Computed values

- TS1 structure for attack of H3PO4 on TaO(OH)2-OTaO(OH)2 (a molecular model of Ta2O5) leading to Ta–O cleavage in water, 1 further explicit water, etchant at 1 mol/L, a path on which the metal first binds the new group; at this point: Ta-O forms: B3LYP-D4/C-PCM Ta-O distance (bond to the leaving group) 1.917 Å, magnitude of the imaginary frequency 188 cm-1, Ta-O distance (forming bond) 2.686 Å, angle between the forming bond and the bond to the leaving group 78 degrees
- Ta2O5 cluster model TaO(OH)2-OTaO(OH)2 in the intermediate state of its Ta–O bond-breaking reaction with F⁻ in water, 2 further explicit waters, etchant at 1 mol/L, a path on which the metal first binds the new group; at this point: with the bond whole and a new group other than water on the metal: B3LYP-D4/C-PCM Ta-O distance (bond to the leaving group) 1.937 Å, Ta-F distance (new bond) 1.979 Å, angle between the new bond and the bond to the leaving group 152 degrees